DFT results

TM predicts that B2 PdIn ((111) biaxial strain, ε = +2%) has a mean atomic volume of 17.6 Å^3/atom.
MACE-MPA-0 (machine-learned potential) predicts that V2Fe intermetallic [Cmcm] has a mean atomic volume of 12.4 Å^3/atom.
DFT (LDA) predicts that Zr4PdHg intermetallic [P4/mmm] has a mean atomic volume of 19.9 Å^3/atom.
DFT-HSE06 gives niobium titanium germanide (NbTiGe) [I4/mmm] a mean atomic volume of 16.2 Å^3/atom.